Simulation summary

Task: estimate the B3LYP result for orthorhombic CsPbBr3 (remark: of the electrons alone, at long wavelengths).
Answer: refractive index (RI) 1.92 and birefringence 0.0154

Q: What does PBE+U give for BaFeF4 (Cmc2_1) (remark: of the electrons alone, at long wavelengths)?
A: The refractive index (RI) is 1.58 and the birefringence is 0.0423.

Q: What does r²SCAN give for BaNd2ZnO5 (I4/mcm) (cell and ions relaxed in r2SCAN+rVV10) (remark: of the electrons alone, at long wavelengths)?
A: The refractive index (RI) is 2.11 and the birefringence is 0.0220.

Q: What does RPBE give for Sr(NO3)2 (Pa-3) (remark: of the electrons alone, at long wavelengths)?
A: The refractive index (RI) is 1.53 and the birefringence is 0.000.
In experiments on it, the refractive index is 1.588 (single crystal, at 589 nm, 298 K).

Task: estimate the RPBE result for GaN (remark: of the electrons alone, at long wavelengths).
Answer: refractive index (RI) 2.47 and birefringence 0.0387
As measured, it has a refractive index of 2.4 (wurtzite, at 555 nm, 300 K).

Task: estimate the RPBE result for Ho-211 (BaHo2CuO5) (remark: of the electrons alone, at long wavelengths).
Answer: refractive index (RI) 2.48 and birefringence 0.483

Q: What does r2SCANh give for trirutile ZnTa2O6 (remark: of the electrons alone, at long wavelengths)?
A: The refractive index (RI) is 2.19 and the birefringence is 0.0795.

Task: estimate the r2SCANh result for layered perovskite Sr2Nb2O7 (Cmc2_1) (remark: of the electrons alone, at long wavelengths).
Answer: refractive index (RI) 2.04 and birefringence 0.111
As measured, it has a refractive index of 2.16 (at 589 nm, middle principal value).

Q: What does HSE06 give for Ba3ZnSb2O9 (P6_3/mmc) (remark: of the electrons alone, at long wavelengths)?
A: The refractive index (RI) is 1.93 and the birefringence is 0.0318.

Q: What does r²SCAN give for rock-salt RbI (Fm-3m) (on the r2SCAN+D4 structure) (remark: of the electrons alone, at long wavelengths)?
A: The refractive index (RI) is 1.63 and the birefringence is 0.000.
Measurements on RbI (Fm-3m) find a refractive index of 1.615 (at 2000 nm).

Task: estimate the r2SCAN+rVV10 with independent particles and r2SCAN+rVV10's gap result for wurtzite CdS (P6_3mc) (cell and ions relaxed in r2SCAN+rVV10) (remark: at long wavelengths).
Answer: refractive index (RI) 2.38 and birefringence 0.00785
When it is measured, the refractive index is 2.44 (single crystal, at 633 nm, light polarisation listed as parallel, [100] acoustic wave) and the size of the birefringence is 0.023 (hexagonal, at 589 nm).

Q: What does GGA-PBE give for langasite-type Sr3Ga3TaSi2O14 (remark: of the electrons alone, at long wavelengths)?
A: The refractive index (RI) is 1.85 and the birefringence is 0.0684.